{"formula": "aqueous [Ga(S2O3)(H2O)5]⁺", "case": "octahedral, singlet, ligand bound by 1 S; ligand, in any protonation state: thiosulfate", "xc": "B3LYP-D4/C-PCM with 12 explicit outer waters", "average Ga–S(ligand) bond length [Å]": 2.374, "average Ga–OH₂ bond length [Å]": 2.038, "no. of H-bonds donated to outer H₂O": 8, "number of HOH···solute hydrogen bonds from the outer waters": 5}